First-principles data

[HSE06 hybrid DFT] diamond cubic silicon (space group Fd-3m, no. 227), substitutional molybdenum atom (Mo_Si), charge -1, 1 unpaired electron (remark: from a small supercell, whose images affect the defect strongly): distance from Mo to Si (the 4 nearest Si) = 2.40 Å